Calculated properties

Ga6In2N (Fm-3m); GGA-PBEsol; elastic stiffness c11: 43.46 GPa; elastic stiffness c12: 51.87 GPa; elastic stiffness c44: -2.39 GPa
Hf2GaC (R3m); HSE; average v_F: 7.599 10⁵ m/s
CePt (Pm-3m); DFT-LDA (remark: doubtful: it includes the strain energy of another functional's geometry); energy per atom referenced to the Cmcm structure: 124.0 meV/atom
MoPd8 (I4/mmm), biaxially strained by -0.75% in the (001) plane; HSE (remark: doubtful: the average over energy may be far from the value at the Fermi level itself, and can even change the other way); N(E) within ~0.2 eV of E_F: 0.451 states/eV per atom
Nb2Ag (Fmmm); GGA-PBEsol; N(E) within ~0.2 eV of E_F: 0.665 states/eV per atom; average v_F: 4.651 10⁵ m/s
BaAu2F12 (P-4m2); PET-MAD-S 1.6+D3(BJ) (machine-learned potential) (remark: without LO-TO splitting); highest optical phonon frequency at Γ: 642 cm^-1
Ni2SnCuIn2 (P3m1); vdW-DF2; N(E) within ~0.2 eV of E_F: 0.550 states/eV per atom
2H-YCuO2, biaxially strained by -4.5% in the (0001) plane, cell otherwise fixed; mBJ; strong-absorption onset (α = 10 μm⁻¹): 3.027 eV; reflectance R at λ = 589 nm: 15.54 %; refractive index n (λ = 589 nm): 2.301; 589 nm extinction coefficient: 0.000; refractive index n (λ = 193 nm): 1.712; 193 nm extinction coefficient: 0.327
Ca2Ge4Se3S3 (P2/m); DFT-LDA; hole effective mass m_h* harmonically averaged over directions: 0.204 m0; G_Hill: 46.69 GPa; polycrystalline Young's modulus (Hill): 114.0 GPa; ν_H: 0.221; longitudinal wave speed c_L in a polycrystal: 5.336 km/s
TaAu3 (P-6m2); EAM (force field); G_Hill: 14.01 GPa; polycrystalline Young's modulus (Hill): 40.75 GPa; elastic stiffness c11: 170.4 GPa; elastic stiffness c12: 159.7 GPa; elastic stiffness c13: 110.6 GPa; elastic stiffness c33: 218.7 GPa
PdNiSi (P4/nmm), on the lattice of PdNiGe; r²SCAN; N(E) within ~0.2 eV of E_F: 0.151 states/eV per atom
Y6As2SbBi3 (C2/m); MS1; N(E) within ~0.4 eV of E_F: 0.149 states/eV per atom
BaNbAs2O8 (P-3m1); PBEsol+DMFT; largest long-lived d-shell local moment in the paramagnetic state: 0.748 μ_B; maximum instantaneous local moment of a d shell: 1.478 μ_B; quasiparticle mass renormalization: 2.400
Sr2AgZn2Sb3 (P63/mmc), at p = 0.5 GPa; GGA-PBEsol; volume per atom: 26.8 Å³ per atom
MnAl (P4/mmm), -1.5% uniaxial strain along [001]; r²SCAN; magnetic moment: 1.32 Bohr magnetons per atom
Li3Mg (Fm-3m); WC; elastic stiffness c44: 18.11 GPa; ν_H: 0.334